DFT results

MgHg2Cd2Te5 (R3m), on the lattice of MgHg2Zn2Te5; DFT (PBEsol); theoretical minimum direct band gap 0.258 eV
LaCoSn (P4/nmm, no. 129); DFT-LDA; volume per atom 22.3 Å3/atom
HgZn3S2Se2 (R3m, no. 160); Stillinger-Weber (force field); volume per atom 22.5 Å3/atom
C5N4 (R3c, no. 161), +3% (11-20) biaxial strain; HSE06+D3; volume per atom 15.9 Å3/atom